Simulation summary

Task: estimate the r²SCAN+rVV10 result for Y4SbSe3 (Cmmm, #65).
Answer: density of states at the Fermi energy including spin-orbit interaction 0.42 per eV per atom

Q: What does r2SCAN give for Sr3TiIrO7 (I4mm, #107)?
A: The density of states at the Fermi energy including spin-orbit interaction is 0.19 per eV per atom.

Q: What does r2SCAN give for SrPt2SnSb (P2_1/m, #11)?
A: The density of states at the Fermi energy including spin-orbit interaction is 0.39 per eV per atom.

Q: What does r2SCAN give for Gd3Cu4Sn4 (Immm, #71)?
A: The density of states at the Fermi energy including spin-orbit interaction is 0.21 per eV per atom.

Task: estimate the r²SCAN+rVV10 result for Ag2Sn2Te3 (P2_1/c, #14).
Answer: density of states at the Fermi energy including spin-orbit interaction 0.06 per eV per atom

Task: estimate the r2SCAN result for CoNi2Sn4 (R-3m, #166).
Answer: density of states at the Fermi energy including spin-orbit interaction 0.42 per eV per atom

Q: What does r2SCAN give for ZrCoIrGa (F-43m, #216)?
A: The density of states at the Fermi energy including spin-orbit interaction is 0.29 per eV per atom.

Task: estimate the r2SCAN result for Sr2CuIO6 (I4/m, #87).
Answer: density of states at the Fermi energy including spin-orbit interaction 0.10 per eV per atom

Q: What does r²SCAN+U give for CdFeSnO4 (Imma, #74)?
A: The density of states at the Fermi energy including spin-orbit interaction is 0.04 per eV per atom.

Task: estimate the r2SCAN result for Ni3TiTe4 (P-43m, #215).
Answer: density of states at the Fermi energy including spin-orbit interaction 0.81 per eV per atom

Q: What does r²SCAN+rVV10 give for Cs3Tl2MgBr9 (P-3m1, #164)?
A: The density of states at the Fermi energy including spin-orbit interaction is 0.04 per eV per atom.

Q: What does r2SCAN give for Zr3NiPt2Zn2Al (Amm2, #38)?
A: The density of states at the Fermi energy including spin-orbit interaction is 0.58 per eV per atom and the cohesive energy including spin-orbit coupling is 5.07 eV per atom.

Task: estimate the r2SCAN result for Ni9Al2Te (P4/mmm, #123).
Answer: density of states at the Fermi energy including spin-orbit interaction 0.65 per eV per atom

Task: estimate the r2SCAN result for Sr3Ga4Sn4 (Immm).
Answer: density of states at the Fermi energy including spin-orbit interaction 0.32 per eV per atom

Q: What does r2SCAN give for DyMnSn2 (Pbam, #55) (remark: 4f levels left out)?
A: The density of states at the Fermi energy including spin-orbit interaction is 0.46 per eV per atom.

Q: What does r²SCAN+U give for Bi2CoPd3O8 (P-1, #2)?
A: The density of states at the Fermi energy including spin-orbit interaction is 0.21 per eV per atom.